First-principles data

* oxygen-transfer redox reaction RhCl(PF3)2(g) + N2O(g) → RhOCl(PF3)2(g) + N2(g): transition-state theory with Eckart tunneling on ωB97M-V//ωB97X-D3(BJ) (remark: this method missed its lab check on rates; spin-contaminated; a lower saddle may exist; needs a change of spin, so may be far slower; a far lower saddle may exist) singlet-channel log₁₀[k∞(100 °C)/(cm³ molecule⁻¹ s⁻¹)] -32.4, singlet-channel log₁₀[k∞(200 °C)/(cm³ molecule⁻¹ s⁻¹)] -28.3, singlet-channel log₁₀[k∞(300 °C)/(cm³ molecule⁻¹ s⁻¹)] -25.5, singlet-channel log₁₀[k∞(400 °C)/(cm³ molecule⁻¹ s⁻¹)] -23.5